We ran HSE06+D3 on LiTlCl4 (C2/m) and found that its a is 13.42 angstrom, its b-axis lattice constant is 3.887 angstrom, its lattice constant c is 6.370 angstrom, its mass per unit volume is 3.963 g/cm³, its mean distance to the closest neighbouring atom is 2.492 angstrom and its angle β between the conventional lattice vectors a and c is 117.0 degrees.
When Si substituting for Al (site 2 of 2) in Ga2Al2As3Sb (P3m1) (1 in 8) is calculated with r²SCAN, the a is 4.094 angstrom, the lattice constant c is 13.38 angstrom, the average distance from the impurity site to the 4 nearest atoms is 2.447 angstrom and the change in average atomic volume is -0.030 %.
When Pb4SeTe3 (Pm) is calculated with HSE06, the a is 7.729 angstrom, the b-axis lattice constant is 4.461 angstrom and the lattice constant c is 8.031 angstrom.
When GdPdIn (P31m) is calculated with PBEsol, the a is 7.588 angstrom and the lattice constant c is 3.887 angstrom.
We ran r²SCAN on Mg10LaPd2 (P-1) and found that its a is 5.726 angstrom, its b-axis lattice constant is 7.431 angstrom and its lattice constant c is 7.797 angstrom.
When YTa2N4 (Cmcm) is calculated with r²SCAN, the a is 3.114 angstrom, the b-axis lattice constant is 10.17 angstrom and the lattice constant c is 10.32 angstrom.
We ran PBEsol on Pt substituting for Ir in SrIr2Zn (R-3m) (1 in 16) and found that its a is 4.399 angstrom, its lattice constant c is 16.04 angstrom, its average distance from the impurity site to the 7 nearest atoms is 2.633 angstrom and its change in average atomic volume is 0.039 %.
When the point defect Rh_{Hg} in β-mercury sulfide (1 out of 16) is calculated with r²SCAN, the a is 5.907 angstrom, the average distance from the impurity site to the 4 nearest atoms is 2.364 angstrom and the change in average atomic volume is -1.575 %.
We ran PBEsol on a two-dimensional crystal of CdMn2Br6 and found that its a is 6.678 angstrom and its thickness between the outermost atoms is 3.033 angstrom.
When RuCu2Al6 (P-3m1) is calculated with r²SCAN, the a is 4.040 angstrom, the lattice constant c is 10.25 angstrom, the mass per unit volume is 4.472 g/cm³, the mean distance to the closest neighbouring atom is 2.486 angstrom and the shortest nearest-neighbor distance is 2.460 angstrom.
We ran PBEsol on the point defect Pd_{Rh} in RhPt2 (I4/mmm) (1 out of 9) and found that its a is 2.737 angstrom, its lattice constant c is 11.66 angstrom, its average distance from the impurity site to the 12 nearest atoms is 2.732 angstrom and its change in average atomic volume is 0.241 %.
When the point defect Li_{Cd} in chalcopyrite cadmium tin arsenide (1 out of 8) is calculated with r²SCAN (remark: doubtful: the k-mesh, or the interpolation on it, may be too coarse), the a is 6.147 angstrom, the lattice constant c is 11.87 angstrom and the change in average atomic volume is -1.551 %.
When In3Ga2Sb5 (F222) is calculated with r²SCAN, the a is 6.376 angstrom, the b-axis lattice constant is 6.377 angstrom and the lattice constant c is 32.08 angstrom.
We ran r²SCAN on the point defect Ga_{Pt} in Sr4Pt2Au (R-3m) (Ga doping level: 25%) and found that its a is 5.299 angstrom, its lattice constant c is 25.93 angstrom, its average distance from the impurity site to the 8 nearest atoms is 3.306 angstrom and its change in average atomic volume is 2.906 %.
We ran PBEsol on the point defect Br_{S} in FeRh2S4 (I41/amd) (1 out of 16) (remark: doubtful) and found that its a is 6.771 angstrom, its lattice constant c is 9.554 angstrom, its mean shortest interatomic distance from the doping site is 2.233 angstrom and its change in average atomic volume is 1.983 %.
We ran r²SCAN on the point defect Al_{Si} in Sc4SiAsS2 (P2/m) (1 out of 4) and found that its a is 6.567 angstrom, its b-axis lattice constant is 3.761 angstrom, its lattice constant c is 6.618 angstrom, its average distance from the impurity site to the 6 nearest atoms is 2.740 angstrom and its change in average atomic volume is 0.367 %.
When Rb2CoS2 (Ibam) is calculated with HSE06 (remark: not the ground state), the a is 7.014 angstrom, the b-axis lattice constant is 13.19 angstrom and the lattice constant c is 6.302 angstrom.
When the point defect C_{Ge} (next to 2 Ge and 2 Si) in SiGe (P-4m2) (1 out of 32) is calculated with HSE06, the a is 3.901 angstrom, the lattice constant c is 11.03 angstrom, the average distance from the impurity site to the 4 nearest atoms is 2.044 angstrom and the change in average atomic volume is -2.038 %.
We ran r²SCAN on the point defect Mn_{Zr} (next to 6 Hf and 6 Zr) in HfZr2 (P-62m) (1 out of 24) and found that its a is 5.578 angstrom, its lattice constant c is 5.104 angstrom, its average distance from the impurity site to the 12 nearest atoms is 3.154 angstrom and its change in average atomic volume is -0.876 %.
When Hg substituting for Zn in MnZnGa2 (P4/mmm) (1 in 8) is calculated with r²SCAN, the a is 3.945 angstrom, the lattice constant c is 3.868 angstrom, the average distance from the impurity site to the 12 nearest atoms is 2.839 angstrom and the change in average atomic volume is 2.278 %.
When the point defect Te_{P} (next to 4 Al) in Al3BP2As2 (Pmm2) (1 out of 18) is calculated with r²SCAN, the a is 3.783 angstrom, the b-axis lattice constant is 3.772 angstrom, the lattice constant c is 10.95 angstrom, the average distance from the impurity site to the 4 nearest atoms is 2.631 angstrom and the change in average atomic volume is 1.052 %.
When Cl substituting for P (site 3 of 8) in TaNbMo2P4 (P3m1) (4.17% Cl) is calculated with r²SCAN, the a is 3.276 angstrom, the lattice constant c is 26.10 angstrom, the average distance from the impurity site to the 6 nearest atoms is 2.559 angstrom and the change in average atomic volume is 0.234 %.
When F substituting for O (next to 2 Ge) in GdMnGe2O7 (Cmme) (1 in 28) is calculated with PBEsol, the a is 7.953 angstrom, the b-axis lattice constant is 13.24 angstrom, the lattice constant c is 4.829 angstrom, the average distance from the impurity site to the 2 nearest atoms is 2.016 angstrom and the change in average atomic volume is 1.865 %.
We ran r²SCAN on Zr5S8 (R-3m) and found that its a is 7.283 angstrom and its lattice constant c is 17.94 angstrom.